Computed values

crystal, system, theory, remark, "infrared intensity gained (per cell, as that of one line of the same height) [km/mol]"
clean (2 × 1) Si(001) surface, "gain peak (mostly the Ge-H stretch of GeH bonded to B, Ge and two Si) in the infrared difference spectrum (after less before, reacting groups only, field normal to the surface, 20 cm-1 line width) of the step BH3(g) → BH2* + H* (at the two atoms of one dimer (bare Ge and bare Ge)), in-plane cell area of 2.4 nm²", r2SCAN+rVV10, "not checked against measurements; this method's intensities are noisy on Si and Ge, and weak ones by twofold or more; the product may have lower forms", 10